DFT results

Q: What does DFT (PBEsol) give for PbCO3 in R3m?
A: The computed E_g (direct) is 3.398 eV.
When PbCO3 (Pnma) is measured, the band gap is 4.4 eV.